Simulation summary

compound  symmetry  theory  average volume per atom [A^3/atom]
PrNi4Cd intermetallic  #216  r²SCAN  14.8